Calculated properties

* amorphous Si₂₈Te₇₂: r²SCAN+rVV10 (remark: a learned potential made the glass) harmonic heat capacity (100 K) 0.171 J/(g K), harmonic heat capacity (150 K) 0.200 J/(g K), harmonic heat capacity (200 K) 0.217 J/(g K), harmonic heat capacity (250 K) 0.227 J/(g K), harmonic heat capacity (300 K) 0.233 J/(g K), harmonic heat capacity (400 K) 0.240 J/(g K)